DFT results

Crystal  Symmetry  Functional  Voigt–Reuss–Hill shear modulus [GPa]  Young's modulus (Voigt–Reuss–Hill average) [GPa]  Highest phonon frequency at q = 0 for the cell used in the calculation [cm^-1]  E_mix (ref. PdCuSn and AuCuSn, both P4/nmm) [meV atom⁻¹]  Poisson's ratio (Hill)  Polycrystalline longitudinal elastic wave velocity vl [km s⁻¹]
PdAuCu2Sn2  Imma  PET-OMat-S (machine-learned potential)  17.32  48.88  178.1  10.84  0.411  3.345